Within DFT-HSE06, TaNbW2 in #216 is found to have a Poisson's ratio from the Hill-averaged bulk and shear moduli of 0.389.

Sr4SnSiO8 in #22 was studied in DFT-PBEsol, where its static dielectric constant κ equals 10.2.

Within rev-vdW-DF2, a substitutional Sb impurity at the Si site (next to 5 Si, 4 V and 1 W) in VW2MoSi8 in #123 (1 in 32) (remark: doubtful: it includes the strain energy of another functional's geometry) is found to have an energy of substitution of 2.03 eV.

A substitutional Cu impurity at the Ni site in SrNi2Al9 in #191 (1 in 12) was studied in r2SCAN+rVV10, where its electronic density of states near the Fermi level (within about 0.4 eV) equals 0.333 states/eV per atom.

Within DFT-r2SCAN, neutral Fe on the Rh site (site 2 of 5) in CrFeRh14 in #123 (32-atom cell) is found to have an electronic density of states near the Fermi level (within about 0.4 eV) of 1.123 states/eV per atom, a spin polarization around the Fermi energy of 12.91 %, a net μ_spin per cell of 13.66 μB and a maximum local spin moment of 3.432 μB.

A neutral O vacancy (site 2 of 3) in BaScAsO5 in #15 (32-atom cell, from the pure elements) was studied in vdW-DF2 (remark: doubtful: it includes the strain energy of another functional's geometry), where its formation enthalpy equals 2.59 eV.

The (10-10) face of Mg3Y3AuCu2 in #189 (19.2 Å film) was studied in v2-sregTM, where its WF equals 3.20 eV.

Ca6CoNiMn2O12 in #155 was studied in DFT-HSE06 (remark: not the ground state), where its calculated E_gap equals 3.38 eV.